Calculated properties

a free-standing (111) film of 5 cation layers cut from polar orthorhombic (Pca21) HfO2 (polar axis c, with 2 × (O replaced by 2 F) on each face per 45 Å² cell) was studied in one-shot HSE06 on r²SCAN+rVV10 orbitals and geometries (remark: not checked against measurements; includes the effect of the field from its faces' net charge; it may have no barrier to the lower form; only metastable), where its surface excess energy per unit area, averaged over the top and bottom surfaces and referenced to the crystal and free HF and H2O at 0 K equals -0.027 J/m2, its energy with respect to the bulk monoclinic (P21/c) phase and isolated HF and H2O molecules at 0 K equals 64.3 meV per cation and its ΔE_rxn per O exchanged for 2 F (clean-slab reference, HF consumed, H2O formed, negative if favored) equals -1.940 eV.
Within LDA on r²SCAN+rVV10 geometries, a free-standing ZrO2 slab (parent phase: non-polar orthorhombic Pbcn, orientation: (010), cation layers: 8) (indexed with a = 5.0 Å, b = 5.6 Å, c = 5.2 Å, no adsorbates) (remark: not checked against measurements; the Pbcn crystal isn't quite a minimum; the film left that phase as it relaxed, and what it became depends on the search) is found to have a surface excess energy per unit area relative to the parent crystal, averaged over both sides of 1.069 J/m2, an E_rel (reference: bulk monoclinic P21/c) of 415.6 meV per cation and an abs. face-to-face vacuum-level offset of 0.00 eV.
Within r²SCAN+rVV10, a polar o-phase (Pca21) Hf0.5Zr0.5O2 (001) film with 6 layers of metal ions and vacuum on both sides (polarization along c, Hf and Zr on alternating planes, (1×2) surface cell of 53 Å² with 3 OH⁻ bound to the positive side and 3 H⁺ to the negative side) (remark: not checked against measurements; includes the effect of the field from its faces' net charge) is found to have a surface excess energy per unit area relative to the parent crystal and gaseous H2O at 0 K, averaged over both sides of 0.992 J/m2 and a total energy referenced to the bulk monoclinic (P21/c) crystal and isolated H2O molecules at T = 0 K of 312.2 meV per cation.
Within HSE06 on r²SCAN+rVV10 geometries, a freestanding (0001)-oriented film of wurtzite ZnO (P63mc, 3 cation layers thick) (bare, faces named by its polarization as cut) (remark: not checked against measurements; the film left that phase as it relaxed, and what it became depends on the search) is found to have a surface excess energy per unit area relative to the parent crystal, averaged over both sides of 0.915 J/m2, a formation energy E_f with respect to bulk wurtzite (P63mc) of 344.1 meV per cation and a difference in vacuum energy level, positively poled face minus negatively poled face of -0.01 eV.